Calculated properties

compound & space group & expt. & functional & remark & B$_{0}$ [GPa] \\
\hline
Li2SiTeO6 & R3 & - & GGA-PBEsol & - & 92 \\
AgAuAlAsS$_{4}$ & P1, no. 1 & - & HSE & doubtful: it relaxed to a cell whose proportions differ from the given one's by over 8% & 20 \\
HfGeO$_{4}$ & Cmmm, no. 65 & HfGeO4 (I41/a): bulk modulus = 242 GPa & SevenNet-0 (machine-learned potential) & - & 206 \\
iron platinum silicide (FePtSi$_{2}$) & P4/mmm, no. 123 & - & HSE & - & 179 \\
HfZr$_{2}$S$_{3}$Se$_{3}$ & P3m1, no. 156 & - & HSE06+D3(BJ) & - & 45 \\
Ba$_{4}$SrAu$_{2}$S$_{7}$O & Cm, no. 8 & - & MACE-MPA-0 (machine-learned potential) & - & 37 \\
In$_{2}$Ga$_{2}$N$_{3}$Sb & Pm, no. 6 & - & GGA-PBEsol & - & 103 \\
molybdenum titanium nitride (MoTi$_{3}$N$_{4}$) & Pmmm, no. 47 & - & MACE-MPA-0 (machine-learned potential) & - & 287 \\
intermetallic Mg$_{4}$ZnCu$_{3}$ & P4/mmm, no. 123 & - & GGA-PBEsol & - & 71 \\
Zn$_{2}$PbSeS$_{3}$ & Cm, no. 8 & - & PET-MAD-S 1.6+D3(BJ) (machine-learned potential) & - & 39 \\
CsRbThPbS$_{4}$ & P2/m, no. 10 & - & MACE-MPA-0+D3(BJ) (machine-learned potential) & - & 37 \\
magnesium mercury sulfide (MgHgS$_{2}$) & I4$_{1}$/amd, no. 141 & - & PET-OMAD-S (machine-learned potential) & - & 72 \\